Simulation summary

(10-10) surface of fluorinated wurtzite-type ZnO, 11.9 F atoms/nm², reaction Zn(N2H4)2* + 2 F* → Zn vacancy + ZnF2(N2H4)2(g) at a top Zn atom (originally bonded to 4 F and 1 O), A = 1.34 nm² per surface cell by ωB97M-V//r2SCAN+rVV10 (remark: not checked against measurements; a state may be metastable; the surface is metastable, as it has a lower form) → desorption energy of the etching product 3.59 eV
(10-14)-oriented CoCl2 surface, reaction Co(NH3)2* + 2 Cl* → Co vacancy + CoCl2(NH3)2(g) at a top Co atom (originally bonded to 5 Cl), A = 1.49 nm² per surface cell by rev-vdW-DF2//r2SCAN+rVV10 (remark: not checked against measurements; another spin state is close in energy) → desorption energy of the etching product 1.85 eV
fluorinated α-Al2O3(0001), with 15.3 F per nm², reaction AlBr* + 2 F* → Al vacancy + AlF2Br(g) at a top Al atom (originally bonded to 3 O and 3 F), 1.37 nm² cell by rev-vdW-DF2//r2SCAN+rVV10 (remark: not checked against measurements) → desorption energy of the etching product 2.85 eV
adatom-bearing Co(0001), reaction Co(CH3COO)* → Co(CH3COO)(g) at the added Co atom (originally bonded to 3 Co), A = 1.31 nm² per surface cell by RPBE//r2SCAN+rVV10 (remark: not checked against measurements; its electronic state is in doubt) → desorption energy of the etching product 3.03 eV
bare (0001) surface of hexagonal La2O3, reaction LaCl3(PEt3)* + 3 H* (on O) → La vacancy holding 3 H + LaCl3(PEt3)(g) at a top La atom (originally bonded to 6 O), A = 1.20 nm² per surface cell by r2SCAN+rVV10 (remark: not checked against measurements; a state may be metastable) → desorption energy of the etching product 4.71 eV
amorphous AlOF, reaction AlI* + 2 F* → Al vacancy + AlF2I(g) at a top Al atom (originally bonded to 4 F and 2 O), reconstructed surface, 1.39 nm² cell by ωB97M-V//r2SCAN+rVV10 (remark: not checked against measurements; one site of one small amorphous model) → desorption energy of the etching product 5.47 eV
fluorinated In2O3(111) surface of the bixbyite phase at a F coverage of 3.4 nm⁻², reaction In(NMe2)2* + F* → In vacancy + InF(NMe2)2(g) at a top In atom (originally bonded to 3 O and 3 F), A = 1.78 nm² per surface cell by RPBE//r2SCAN+rVV10 (remark: not checked against measurements; a state may be metastable) → desorption energy of the etching product 1.90 eV
ZnF2(110) surface with one added formula unit of ZnF2, reaction ZnCl* + F* → ZnFCl(g) at the added Zn atom (originally bonded to 5 F), A = 1.65 nm² per surface cell by ωB97M-V//r2SCAN+rVV10 (remark: not checked against measurements) → desorption energy of the etching product 2.14 eV
amorphous ZrF4, reaction Zr* + 4 F* → Zr vacancy + ZrF4(g) at a top Zr atom (originally bonded to 6 F), A = 1.39 nm² per surface cell by ωB97M-V//r2SCAN+rVV10 (remark: not checked against measurements; one site of one small amorphous model) → desorption energy of the etching product 2.97 eV
(001)-oriented SnF4 surface, reaction Sn(PMe3)2* + 4 F* → Sn vacancy + SnF4(PMe3)2(g) at a top Sn atom (originally bonded to 6 F), A = 1.65 nm² per surface cell by HSE06-D3(BJ)//r2SCAN+rVV10 (remark: not checked against measurements; a state may be metastable) → desorption energy of the etching product 3.75 eV
β-Ga2O3 (010), clean surface, reaction GaCl3(PMe3)* + 3 H* (on O) → Ga vacancy holding 3 H + GaCl3(PMe3)(g) at a top Ga atom (originally bonded to 3 O), A = 1.37 nm² per surface cell by r2SCAN+rVV10 (remark: not checked against measurements; a state may be metastable; the surface is metastable, as it has a lower form) → desorption energy of the etching product 3.23 eV
(100)-oriented HfF4 surface, reaction Hf(OiPr)* + 3 F* → Hf vacancy + HfF3(OiPr)(g) at a top Hf atom (originally bonded to 6 F), A = 1.52 nm² per surface cell by rev-vdW-DF2//r2SCAN+rVV10 (remark: not checked against measurements) → desorption energy of the etching product 3.16 eV
5-coordinate surface site on α-AlF3(01-12), reaction Al(CO)* + 3 F* → Al vacancy + AlF3(CO)(g) at a top Al atom (originally bonded to 5 F), A = 1.92 nm² per surface cell by rev-vdW-DF2//r2SCAN+rVV10 (remark: not checked against measurements) → desorption energy of the etching product 4.99 eV
LaCl3(10-10), reaction La(TMEDA)* + 3 Cl* → La vacancy + LaCl3(TMEDA)(g) (TMEDA = tetramethylethylenediamine) at a top La atom (originally bonded to 8 Cl), 1.96 nm² cell by ωB97M-V//r2SCAN+rVV10 (remark: not checked against measurements; a state may be metastable) → desorption energy of the etching product 4.44 eV
β-ZrF4 (100) surface, reaction Zr(HCOO)4* → Zr vacancy + Zr(HCOO)4(g) at a top Zr atom (originally bonded to 6 F), A = 1.54 nm² per surface cell by RPBE//r2SCAN+rVV10 (remark: not checked against measurements; a state may be metastable) → desorption energy of the etching product -0.11 eV
HfO2(-111) (monoclinic, chlorinated surface, 9.2 Cl/nm²), reaction Hf(acac)2* + 2 Cl* → Hf vacancy + HfCl2(acac)2(g) at a top Hf atom (originally bonded to 4 O and 3 Cl), A = 1.31 nm² per surface cell by HSE06-D3(BJ)//r2SCAN+rVV10 (remark: not checked against measurements; includes the strain of a crowded layer; may include a rearrangement of the surface) → desorption energy of the etching product 2.32 eV